an adlayer of atomic F on Mo/Si-terminated tetragonal MoSi2(110), 1.25 nm² cell
functional: optB88-vdW//rev-vdW-DF2
remark: not checked against measurements; the surface itself rearranges; at best metastable in rev-vdW-DF2
ΔE_f per adsorbate at 11.2 nm^-2 vs. F₂(g), mean: -3.56 eV
ΔE_f per adsorbate at 13.6 nm^-2 vs. F₂(g), mean: -3.45 eV

CHC* on Ru(0001), in-plane cell area 1.02 nm²
functional: rev-vdW-DF2
remark: lies above a mixture of thinner and denser layers in rev-vdW-DF2
mean reaction energy per adsorbate for forming the adlayer from CH₄(g) and H₂(g), at 8.8 nm⁻²: 2.97 eV